Computed values

BiUTaO6 in Pc by r2SCAN meta-GGA → volume per atom 14 Å³ per atom
tetragonal BaMnCoSi2 in P4/nmm by r2SCAN meta-GGA → largest local moment 3.38 μ_B, saturation magnetization 0.00 T, absolute value of the spin polarization at E_F 0.0 %, magnetic energy difference ΔE = E_other − E_FM (lowest-energy other order) -23.9 meV per magnetic atom